DFT results

With r2SCAN meta-GGA, we obtain for the B20 CoSi(001) / 4 atomic planes of hcp Ru(0001) / B20 CoSi(001) junction (bottom-up layer order, 5:15:5 surface meshes in the common cell, largest strain 1.7%, in-plane misorientation of close-packed rows 3° between layers 1 and 2 and 3° between layers 2 and 3) (remark: an idealized interface) an interlayer spacing (between the lower CoSi and the Ru) of 2.34 Å, a shortest Si–Ru distance across the interface between the lower CoSi and the Ru layer of 2.29 Å and a shortest Co–Ru distance across the interface between the lower CoSi and the Ru layer of 2.32 Å.